Simulation summary

Calculations on PtRh in R-3m with r2SCAN+SOC yield a density of states within about 0.2 eV of the Fermi level of 1.549 states/eV per atom, a mean Fermi velocity of 4.127 10⁵ m/s, a Drude plasma energy (mean over directions) of 7.679 eV, a Drude plasma energy (in the basal plane) of 7.668 eV, a Drude plasma energy (along c) of 7.700 eV and a resistivity times mean free path, ρλ (mean over directions) of 4.200 10⁻¹⁶ Ω m². With HSE06, we obtain for Cu3Cd in Pm-3m (on the lattice of Au3Cd) a density of states within about 0.2 eV of the Fermi level of 0.309 states/eV per atom. With r2SCAN+SOC, we obtain for Mg3RhGa2 in Immm (+1% uniaxial strain along [100]) a density of states within about 0.2 eV of the Fermi level of 0.428 states/eV per atom, an energy relative to the unstrained cell of -0.007 meV/atom and a uniaxial stress, positive in tension of 0.060 GPa. With PBEsol, we obtain for TaTiW2 in Fm-3m a density of states within about 0.2 eV of the Fermi level of 1.149 states/eV per atom, a mean Fermi velocity of 5.412 10⁵ m/s, a shear modulus (Hill average) of 69.73 GPa, a Young's modulus (Hill average) of 190.2 GPa, an elastic constant C11 of 320.9 GPa and an elastic constant C12 of 189.5 GPa. Calculations on YCo in Cmcm (on the lattice of YGe) with r²SCAN yield a density of states within about 0.2 eV of the Fermi level of 0.973 states/eV per atom, a mean Fermi velocity of 2.680 10⁵ m/s, a spin polarisation near the Fermi level of -38.48 % and a largest spin moment on one atom of 1.517 μB. Calculations on SrLaIr4Ge4 in Cmmm with PBEsol yield a density of states within about 0.2 eV of the Fermi level of 0.355 states/eV per atom, a shear modulus (Hill average) of 80.87 GPa, a Young's modulus (Hill average) of 201.7 GPa, a Poisson's ratio (Hill average) of 0.247, a longitudinal speed of sound in a polycrystal of 4.552 km/s and a transverse speed of sound in a polycrystal of 2.638 km/s. Calculations on VMo2 in I4/mmm with HSE06 yield a density of states within about 0.2 eV of the Fermi level of 0.367 states/eV per atom and a mean Fermi velocity of 8.528 10⁵ m/s. Calculations on WPdCu in Cmcm with PBEsol yield a density of states within about 0.2 eV of the Fermi level of 0.622 states/eV per atom, a shear modulus (Hill average) of 79.36 GPa, a Young's modulus (Hill average) of 214.7 GPa, a Poisson's ratio (Hill average) of 0.353, a longitudinal speed of sound in a polycrystal of 4.949 km/s and a transverse speed of sound in a polycrystal of 2.360 km/s. With MS-B86bl, we obtain for Hf2InN in P63/mmc (+2% biaxial strain in the (11-20) plane) a density of states within about 0.2 eV of the Fermi level of 0.358 states/eV per atom, an energy relative to the unstrained cell of 11.52 meV/atom and a mean in-plane stress, positive in tension of 5.773 GPa. With r2SCAN+SOC, we obtain for YRuIr in Imma a density of states within about 0.2 eV of the Fermi level of 0.921 states/eV per atom. Calculations on IrAg2Cu3 in P2/m with vdW-DF2 yield a density of states within about 0.2 eV of the Fermi level of 0.669 states/eV per atom. With SOGGA11, we obtain for PdAuZn in I4mm a density of states within about 0.2 eV of the Fermi level of 0.277 states/eV per atom and a mean Fermi velocity of 9.409 10⁵ m/s.